stack of two antiparallel CaI₂ monolayers slipping from the AbC AcB to the AbC BaC stacking sequence, sites labeled bottom to top, uppercase for anions and lowercase for cations; LDA (remark: not checked against measurements); Frenkel-Kontorova shear soliton energy: 0.384 eV/nm; FK-model line energy of a tensile stacking boundary: 0.611 eV/nm; domain wall width w_tensile (FK model): 4.45 nm
reaction Sc(Me-amd)Cp2* → Sc(cyclo[CCHCHCHCH])(Me-amd)(Cp)* + H* on Al/Sc-terminated Al3Sc(111) precovered with 2.0 Me-amd per nm², 2.03 nm² cell, Me-amd: N,N'-dimethylacetamidinate; harmonic transition-state theory on r2SCAN+rVV10//rev-vdW-DF2 (remark: the same calculation in rev-vdW-DF2 missed its lab check on clean surfaces' barriers; may be too fast, as any rise to the separated fragments isn't counted); lg(k_fwd/s⁻¹) at 200 °C: -1.8; lg(k_fwd/s⁻¹) at 300 °C: 0.6; lg(k_fwd/s⁻¹) at 400 °C: 2.3; log10 of the probability of reaction per impinging gas molecule at 300 °C, provided the layer does not block it: -10.6
silicon carbide [F-43m, #216], shear plane (110), shear direction [001], remaining stresses zero; r2SCAN; bond distance r_Si–C (bond with the largest elongation, shear strain 28%): 2.319 Å
hafnium carbide [Fm-3m, #225], one Cl atom captured by the Hf monovacancy, Cl environment: 5 Hf + 5 C, off-lattice host C; PBEsol on rescaled r2SCAN geometries (remark: not checked against measurements; the lone vacancy reconstructs, with host C displaced off the lattice sites); interstitial Cl–vacancy binding energy without zero-point correction (positive = attractive): 6.29 eV; Eb(Cl–vacancy) for interstitial Cl (positive = bound, incl. r²SCAN ZPE): 6.29 eV
amorphous In-Ga-O with In:Ga = 1:5, Ga atom (with a share of the trapped electrons; neighbours O at 1.87, 1.88 and 1.93 Å; nearest metal Ga at 2.41 Å; 3.5 Å from the defect) at interstitial H (charge -1; as a hydroxyl; nearest metals Ga at 2.3 Å, Ga at 2.5 Å, Ga at 2.6 Å, Ga at 2.7 Å and Ga at 2.9 Å); HSE06 ΔSCF on r2SCAN geometries (remark: not checked against measurements; a learned potential made the glass; metals trap two of the electrons, and in HSE06 such forms are almost never as stable as charge +1; includes a lasting rearrangement of the glass; without the cell's charged background, about 0.2 eV higher per unit of positive charge); ΔBE(Ga 2p) relative to the Ga mean in the defect-free film: -0.82 eV
TiH₃I + H₂ → TiH₄ + HI (gas-phase protonolysis); ωB97X-D3(BJ); distance between the newly bonded Ti and H atoms in the first product: 1.69 Å; Ti–H Mayer bond order in the first product (new bond): 0.97; Hirshfeld charge of Ti in the first product: 0.57 e; length of the new hydrogen–iodine bond in the second reaction product: 1.61 Å; BO_Mayer(H–I) of the new bond in product 2: 0.99
a shorted capacitor of polar (Pca21) HfO2 (001) between W(110) electrodes, 8 cation planes thick, bcc W strained to fit the film, abrupt single-domain model, polarization counted from cubic fluorite, with 1/2 O removed and 1/2 N added for each outermost cation at its top interface, polarized away from the top interface; RPBE on r2SCAN+rVV10 geometries (remark: not checked against measurements); electric field in the film perpendicular to the interfaces (positive in the polarisation direction): 3.0 MV/cm
a-InGaZnO (In:Ga:Zn = 1:3:6), O atom (bonded to 1 Ga and 3 Zn; 2.65 Å from the defect) at an O vacancy holding one H (charge -1; as H on metal; the missing O was bonded to 2 Ga and 1 Zn; nearest metals Ga at 1.7 Å, Zn at 1.9 Å, Ga at 2.5 Å, Zn at 3.2 Å and Ga at 3.3 Å); r2SCAN (remark: not checked against measurements; a learned potential made the glass; it may ionize in a larger cell; metals trap two of the electrons, and in HSE06 such forms are almost never as stable as charge +1; without the cell's charged background, about 0.2 eV higher per unit of positive charge; with the core hole its sign may differ); O 1s XPS binding energy shift (initial-state approximation) referenced to the mean of all O sites in the defect-free film: 0.14 eV; initial-state O 1s core-level shift (CLS) from the same atom's binding energy in the pristine structure: -0.25 eV
CH₃OH* → CH₂OH* + H* on Rh(111) precovered with 11.9 F/nm², in-plane cell area 1.01 nm²; harmonic transition-state theory on RPBE//rev-vdW-DF2 (remark: the barrier may be too high, as the path starts above the reactants' lowest state; only an estimate, as no saddle converged); lg(k_fwd/s⁻¹) at 200 °C: -6.9; lg(k_fwd/s⁻¹) at 300 °C: -3.6; lg(k_fwd/s⁻¹) at 400 °C: -1.3
wurtzite gallium nitride [P6₃mc, #186], Ga-site Sn next to Ga-site Fe, net magnetization 5 μB (q = +1), 4 μB (q = 0), metastable geometry for q = 0; r2SCAN (remark: such values missed their lab check); reorganization energy in charge state +1, from the optimized geometry of charge state 0: 0.46 eV; mean number of phonons emitted (Huang–Rhys factor) on relaxing in charge state +1 from the charge 0 geometry: 7.2; effective harmonic phonon energy of the q = +1 potential energy curve in the +1/0 configuration coordinate diagram: 57 meV; reorganization energy in charge state 0, from the optimized geometry of charge state +1: 0.43 eV; mean number of phonons emitted (Huang–Rhys factor) on relaxing in charge state 0 from the charge +1 geometry: 6.9; effective harmonic phonon energy of the q = 0 potential energy curve in the +1/0 configuration coordinate diagram: 53 meV
densified non-crystalline SiO₂, reaction Si-O + HCl → Si-Cl + H-O of one molecule with one Si-O bond, in the product, at one 1.65 Å Si–O bond picked for a low product, with the attacked Si bonded to 4 O, and the leaving O to 2 Si at 123° to the bond; r2SCAN+rVV10 (remark: the glass is a bond-switching model); Si–O distance (attacked atom to leaving atom): 2.78 Å; Si(attacked)–Cl(molecule) distance: 2.04 Å; Cl(molecule)–H(transferred) distance: 2.90 Å; distance d(O–H) between the leaving and transferred atoms: 0.97 Å
Ge4Se3S [P-1], Ba on Ge's site, an ordered alloy, on the 2i site with 1 S + 2 Se neighbours at a mean 2.53 Å; r2SCAN+rVV10; minimum Ba–S interatomic distance in charge state 0: 3.11 Å; off-center displacement of Ba (charge state 0): 0.60 Å
reaction Si2H6* → 2 SiH3* on Co/Si-terminated CoSi(100) precovered with 1.9 (EtCp) per nm², in-plane cell area 1.56 nm²; rev-vdW-DF2 (remark: this method missed its lab check on clean surfaces' barriers; it may split as it lands; the barrier may be too high, as the path starts above the reactants' lowest state; a lower path, on which other bonds change too, may exist); activation barrier relative to the adsorbed reactant: 1.29 eV
Ga-doped antipolar orthorhombic Pbca ZrO₂ with 12.5% Ga on the cation sites and 3.12% charge-compensating O vacancies on the O sites, epitaxially strained to the (001) plane of the polar phase at +2% biaxial strain, in its own lowest-energy orientation, single Zr₂₈Ga₄O₆₂ SQS; r2SCAN+rVV10; volume/cation: 33.93 Å3; mean in-plane stress (tensile positive): 8.0 GPa
the gas-phase ion-pair formation e⁻ + Cr(C2Me2)(CO)4 → Cr(CO)4⁻ + MeC≡CMe⁺ + e⁻, C2Me2: 2-butyne; B2GP-PLYP-D3(BJ)//ωB97X-D3(BJ) (remark: not checked against measurements; spin-contaminated); thermochemical reaction threshold ΔE(0 K): 9.83 eV
bare Mo(110), Cl atom (bonded to Si) of intact adsorbed SiH3Cl, coverage 0.89 per nm²; r2SCAN on r2SCAN+rVV10 geometries (remark: at best metastable, as a reacted form is lower); net Bader charge of the chlorine atom in the ground state: -0.74 e; final-state Bader charge of Cl, including the core-hole charge: -0.05 e; screening electrons gained by the adsorbate with the core hole (Bader count, which overstates charge transfer): 0.60